Calculated properties

At the HSE06 hybrid DFT level, Cs<sub>2</sub>NiH<sub>5</sub> (space group P4/mmm) shows a K<sub>0</sub> of 20 GPa. According to DFT-LDA, HfCrAl6 (space group P4/mmm) (spins parallel) has a total magnetic moment per atom of 0.18 μB/atom.